Computed values

Ti2Mo2N3 in I4/mmm by PBEsol => theoretical band gap 0.00 eV